Simulation summary

CO2 adsorbed on Rh(211) precovered with 15.0 O per nm², 1.07 nm² cell | RPBE//rev-vdW-DF2 (remark: the same calculation in rev-vdW-DF2 missed its lab check on clean surfaces; the surface itself rearranges; the search may have missed a lower arrangement of the layer; it binds differently on the clean surface) | shift in adsorption energy vs. the clean surface (positive if weaker) -0.28 eV
Ni(iPr-amd)2 adsorbed on Al/Ni-terminated NiAl(110) precovered with 12.2 Al per nm², 1.64 nm² cell, iPr-amd: N,N'-diisopropylacetamidinate | RPBE//rev-vdW-DF2 (remark: the same calculation in rev-vdW-DF2 missed its lab check on clean surfaces; it binds differently on the clean surface) | shift in adsorption energy vs. the clean surface (positive if weaker) -0.47 eV
Ru(dmbd)(CO)3 adsorbed on Ru(0001) precovered with 0.6 dmbd per nm², 1.59 nm² cell, dmbd: 2,3-dimethylbutadiene | RPBE//rev-vdW-DF2 (remark: the same calculation in rev-vdW-DF2 missed its lab check on clean surfaces; a ligand is bound by another atom than usual; an adsorbed state may be short-lived) | shift in adsorption energy vs. the clean surface (positive if weaker) 0.11 eV
BH3* on (CH3)3CN-precovered Mo(110), 1.7 (CH3)3CN nm⁻², 1.75 nm² surface supercell | r²SCAN+rVV10//rev-vdW-DF2 (remark: the same calculation in rev-vdW-DF2 missed its lab check on clean surfaces; the clean surface's cell may differ in width) | shift in adsorption energy vs. the clean surface (positive if weaker) -0.06 eV
SiH2I2 adsorbed on the O-precovered (12.1 nm⁻²), Si-terminated (112) surface of tetragonal MoSi2, 1.24 nm² surface supercell | optB88-vdW//rev-vdW-DF2 (remark: the same calculation in rev-vdW-DF2 missed its lab check on clean surfaces; the surface itself rearranges; the layer has a lower arrangement that the search missed; may include a further rebuilding of the surface; it binds differently on the clean surface) | shift in adsorption energy vs. the clean surface (positive if weaker) -0.17 eV
Cu(acac) adsorbed on Al-terminated θ-CuAl2(001) precovered with 10.9 O per nm², 1.83 nm² cell, acac: acetylacetonate | rev-vdW-DF2 (remark: this method missed its lab check on clean surfaces; the surface itself rearranges; a bond is so stretched that an adsorbate may be little more than its pieces; the layer rearranges into a higher form than its reference, and a lower one may exist; an adsorbed state may be short-lived; the layer has a lower arrangement that the search missed; the clean surface's cell may differ in width) | shift in adsorption energy vs. the clean surface (positive if weaker) 0.21 eV
NH2NH adsorbed on Ir(111) precovered with 1.2 (MeCp) per nm², 1.61 nm² cell | optB88-vdW//rev-vdW-DF2 (remark: the same calculation in rev-vdW-DF2 missed its lab check on clean surfaces; the clean surface's cell may differ in width) | shift in adsorption energy vs. the clean surface (positive if weaker) 0.33 eV